First-principles data

## neutral Zr atom interacting with a neutral Os atom in vacuum, μ < 0 if Os is δ−, lowest-energy electronic solution found
scalar-relativistic r²SCAN results
permanent dipole moment (PDM) at R = 1.4 Å: -3.27 D
permanent dipole moment (PDM) at R = 1.5 Å: -3.42 D
permanent dipole moment (PDM) at R = 1.6 Å: -3.73 D
permanent dipole moment (PDM) at R = 1.8 Å: -3.91 D
permanent dipole moment (PDM) at R = 2 Å: -4.26 D

## gaseous SnMe2F, name: fluorodimethyltin
ωB97M-V without VV10//ωB97X-D3(BJ) results
electric dipole moment: 3.14 D